* LaSnN [P4/nmm, No. 129]: MACE-MPA-0 (machine-learned potential) energy of formation -0.78 eV/atom
* Rb2AuAgSe2 [C2/m]: evGW0@r2SCAN calculated smallest direct gap 2.909 eV
* MoPt2Au [P4/mmm, No. 123]: PBEsol (remark: without LO-TO splitting) top optical phonon 233 cm-1
* Sr2CdI6 [C2/m]: PET-OMat-S (machine-learned potential) (remark: doubtful: it includes the strain energy of another functional's geometry) energy of formation -1.45 eV/atom
* ZrMo5 [Cmmm]: PET-OMAD-S (machine-learned potential) energy of formation -0.02 eV/atom
* CaLa2SnO6 [R3], on the lattice of PbLa2SnO6: r2SCAN calculated band gap 3.85 eV
* MgTiAu2 [P6_3/mmc, No. 194]: PBEsol (remark: without LO-TO splitting) top optical phonon 323 cm-1
* Cs2OsZnC6N6 [Fm-3m, No. 225]: HSE06 calculated smallest direct gap 5.816 eV, median energy of the optical transitions 10.25 eV